Computed values

Q: What does HSE06 give for tetragonal CaIn₂Te₄ in No. 97?
A: The formation energy is -0.77 eV per atom.

Task: estimate the PBEsol result for rhombohedral IrCo₂NiAl₄ in No. 166.
Answer: formation energy -0.70 eV per atom

Task: estimate the OFR2 result for trigonal Ti₃SbO₂ in No. 164.
Answer: formation energy -1.64 eV per atom

Task: estimate the r2SCAN result for Y2CoFeCSi2 in Cm.
Answer: formation energy -0.68 eV per atom

Q: What does SevenNet-l3i5 (machine-learned potential) give for Sn4Zn2S3Se3 in C2/m?
A: The formation energy is -0.41 eV per atom.

Q: What does r²SCAN-L give for trigonal Li₂TiI₆ in No. 162 (remark: doubtful: it includes the strain energy of another functional's geometry)?
A: The formation energy is -1.20 eV per atom.

Q: What does HSE06 give for tetragonal Mg₄LaAl₃ in No. 123?
A: The formation energy is -0.16 eV per atom.

Q: What does WC give for trigonal In₃Ga₃P₅As in No. 156 (remark: doubtful: it includes the strain energy of another functional's geometry)?
A: The formation energy is -0.27 eV per atom.

Q: What does AM05 give for Au4Sn2BiSb in I-4m2 (remark: doubtful: it includes the strain energy of another functional's geometry)?
A: The formation energy is -0.07 eV per atom.

Task: estimate the PBEsol result for Sr3Ga2O6 in I4/mmm.
Answer: formation energy -2.51 eV per atom

Task: estimate the r2SCAN result for tetragonal Tl₂TaSBr₅ in No. 107.
Answer: formation energy -1.14 eV per atom

Q: What does WC give for AgMnS2 in P63/mmc (remark: doubtful: it includes the strain energy of another functional's geometry)?
A: The formation energy is -0.43 eV per atom.